DFT results

compound  space group  system  functional  remark  result
2H-WS2  -  In-on-W substitution (In_W), each chemical potential set to the energy per atom of the pure element  rev-vdW-DF2 with HSE06 band edges  not checked against measurements  formation energy with Fermi level in mid gap 4.74 eV; most stable charge with Fermi level in mid gap -1 e
4H-SiC  -  Nb-on-Si substitution (Nb_Si), Wyckoff site 2a, coordination number 4 with C ligands, mean distance 1.88 Å, each chemical potential equal to the energy per atom of the pure element  hybrid DFT (HSE06)  a hybrid suits this metal reservoir poorly; not checked against measurements  formation energy with Fermi level in mid gap 2.73 eV; most stable charge with Fermi level in mid gap 1 e; formation energy with Fermi level at valence band top (charge +1) 1.16 eV; formation energy with Fermi level at valence band top (charge 0) 3.25 eV; formation energy with Fermi level at valence band top (charge -1) 6.03 eV
ZnInGaO4  R3m  Sc on Ga's site, with the pure elements as reservoirs  r2SCAN with HSE06 band edges  not checked against measurements  formation energy with Fermi level in mid gap -3.87 eV; most stable charge with Fermi level in mid gap 0.00 e
Al7BN8  Cm, No. 8  Mg-on-Al substitution (Mg_Al), ordered alloy, 4-fold N-coordinated 4b site, mean host bond length 1.90 Å, pure-element chemical potentials  rev-vdW-DF2 with HSE06 band edges  a lower state may be missing; not checked against measurements  formation energy with Fermi level in mid gap 1.75 eV; most stable charge with Fermi level in mid gap -1 e
C-type Sc2O3  -  F-on-O substitution (F_O), each chemical potential set to the energy per atom of the pure element  hybrid DFT (HSE06)  not checked against measurements  formation energy with Fermi level in mid gap -1.06 eV; most stable charge with Fermi level in mid gap 1 e; formation energy with Fermi level at valence band top (charge +1) -3.92 eV; formation energy with Fermi level at valence band top (charge 0) 1.47 eV; formation energy with Fermi level at valence band top (charge -1) 6.98 eV
wurtzite CdSe  -  Zn-on-Cd substitution (Zn_Cd), each chemical potential set to the energy per atom of the pure element  hybrid DFT (HSE06)  not checked against measurements  formation energy with Fermi level in mid gap -0.23 eV; most stable charge with Fermi level in mid gap 0.00 e; formation energy with Fermi level at valence band top (charge 0) -0.23 eV
AlSb  -  interstitial Ti (Ti_i), each chemical potential set to the energy per atom of the pure element  rev-vdW-DF2 with HSE06 band edges  a lower state may be missing; not checked against measurements  formation energy with Fermi level in mid gap 1.39 eV; most stable charge with Fermi level in mid gap 1 e
rutile SnO2  P42/mnm  Bi on Sn's site, with the pure elements as reservoirs  rev-vdW-DF2 with HSE06 band edges  not checked against measurements  formation energy with Fermi level in mid gap 2.20 eV; most stable charge with Fermi level in mid gap 1 e
Al3YN4  Cm, No. 8  Mo-on-Al substitution (Mo_Al), atomically ordered alloy, substitution at the 2a Wyckoff site, 4 neighbouring N atoms, average site–N distance 1.95 Å, atoms exchanged with the pure elements  hybrid DFT (HSE06)  a hybrid suits this metal reservoir poorly; not checked against measurements  formation energy with Fermi level in mid gap 2.62 eV; most stable charge with Fermi level in mid gap 2 e; formation energy with Fermi level at valence band top (charge +3) -2.34 eV; formation energy with Fermi level at valence band top (charge +2) -1.12 eV; formation energy with Fermi level at valence band top (charge +1) 0.95 eV; formation energy with Fermi level at valence band top (charge 0) 3.88 eV
alpha-GeSe  Pnma, No. 62  interstitial C (C_i), each chemical potential set to the energy per atom of the pure element  hybrid DFT (HSE06)  a lower state may be missing; not checked against measurements  formation energy with Fermi level in mid gap 3.48 eV; most stable charge with Fermi level in mid gap -2 e; formation energy with Fermi level at valence band top (charge +2) 3.10 eV; formation energy with Fermi level at valence band top (charge +1) 3.39 eV; formation energy with Fermi level at valence band top (charge -2) 4.83 eV
wurtzite BeO  P63mc, No. 186  Zr-on-Be substitution (Zr_Be), each chemical potential set to the energy per atom of the pure element  hybrid DFT (HSE06)  a hybrid suits this metal reservoir poorly; not checked against measurements  formation energy with Fermi level in mid gap 5.33 eV; most stable charge with Fermi level in mid gap 2 e; formation energy with Fermi level at valence band top (charge +2) -4.24 eV; formation energy with Fermi level at valence band top (charge +1) 0.76 eV; formation energy with Fermi level at valence band top (charge 0) 7.08 eV; formation energy with Fermi level at valence band top (charge -1) 15.21 eV
anosovite-type Ta3N5  -  Ru-on-Ta substitution (Ru_Ta), occupying 8f with 6 N neighbours averaging 2.09 Å, pure elements as chemical-potential references  hybrid DFT (HSE06)  a hybrid suits this metal reservoir poorly; not checked against measurements  formation energy with Fermi level in mid gap 6.08 eV; most stable charge with Fermi level in mid gap 0.00 e; formation energy with Fermi level at valence band top (charge +3) 3.49 eV; formation energy with Fermi level at valence band top (charge 0) 6.08 eV; formation energy with Fermi level at valence band top (charge -1) 7.31 eV; formation energy with Fermi level at valence band top (charge -2) 8.85 eV